Computed values

Crystal	System	Theory	Remark	Result
Ba-substituted perovskite SrTiO3 (1 Ba on Sr sites per 4 formula units)	(001) film at +2% biaxial strain, space group Pmm2, pseudocubic axes a ≤ b	PBEsol on r2SCAN+rVV10 geometries	not checked against measurements; functionals give different space groups; for one orientation of the dopants	average barium Born charge along a 2.78 e; avg. Ba Born effective charge (BEC, bb component) 2.78 e; ⟨Z*cc⟩ of Ba 2.70 e; average strontium Born charge along a 2.60 e; avg. Sr Born effective charge (BEC, bb component) 2.60 e; ⟨Z*cc⟩ of Sr 2.54 e
the reactant complex of the gas-phase ligand exchange MoOF4 + Al(CH3)2Cl → MoOClF3 + Al(CH3)2F	singlet	ωB97X-D3(BJ) (ωB97X-V for some structures)	-	ΔS(298 K, 1 bar) relative to separated reactants -171.3 J/(mol K)
amorphous SiO2 with a surface OH density of 4.1 nm⁻²	etch step (*O)SiF3 + HBr(g) → *OH + SiBrF3(g) (HBr breaking the last Si-O back bond; once the site has reacted with 2 HF), at the Si that starts bonded to F at 1.56, F at 1.57, F at 1.57 and O at 1.60 Å, whose 1.60 Å bond breaks, 1.45 nm² cell	rev-vdW-DF2//r2SCAN+rVV10	not checked against measurements; one patch of a glass that a learned potential made; one site of one small amorphous model; the surface is metastable, as it has a lower form	pre-reaction adsorption energy (negative = favorable) -0.36 eV; net energy change from isolated reactants to isolated products 0.50 eV; ΔEr for the most favorable site identified (isolated reactants → isolated products) 0.32 eV; energy of the adsorbed products relative to the separated reactants 0.14 eV
CH2CHCH2 adsorbed on Ni-terminated δ-Ni2Si(100) (axes b < a < c)	1.05 nm² cell	RPBE//rev-vdW-DF2	not checked against measurements; a forced packing, past saturation	mean formation energy per adsorbate at 7.6 per nm², against CH4(g) and H2(g) 4.54 eV
aq. reaction forming SiF3(OH) plus Ge(OH)4 from H2O plus SiF3(OGe(OH)3)	undissociated molecules at 1 mol/L in pure water, no explicit solvent	LC-ωPBE-D3(BJ)/SMD//B3LYP-D4	checked against only a few measurements	ΔG_rxn at 25 °C -2.1 kJ/mol
free-standing HfO2 slab (parent phase: tetragonal P42/nmc, orientation: (101), cation layers: 6)	indexed on a 3.6 × 3.6 × 5.2 Å cell, bare, doped with 1 Ti for Hf per 45 Å² cell, dopants in the middle layers	one-shot HSE06 on r2SCAN+rVV10 orbitals and geometries	not checked against measurements; the k-mesh can miss a band edge	average ionization potential of the two surfaces 7.88 eV; χ (mean of both faces) 2.75 eV; calculated band-gap energy (counting any surface states) 5.12 eV
self-trapped holes (a peroxide at charge +2) in amorphous InGaZnO4 of low density (4.75 g/cm³)	-	hybrid DFT (HSE06)	a learned potential made the glass; not checked against measurements, and a related check on crystals missed	σ[ε(+2/0)] across sites at the VBM 0.10 eV; standard deviation among valence-band-edge sites of the +2/0 charge-state transition level referenced to the valence band maximum 0.19 eV
Si(100)-(2×1):F with one F on each dimer atom	etch step (*Si)2GeF2 + F(g) → Ge-F-Si, with the radical bridging the two atoms whose bond has parted (F• breaking the Ge-Si back bond, from the Ge side; once the site has reacted with 1 F2; Ge in place of the reacting Si atom), 1.18 nm² cell	r2SCAN+rVV10	not checked against measurements; its electronic state is in doubt; other bonds change too	reaction energy relative to the separated reactants -2.69 eV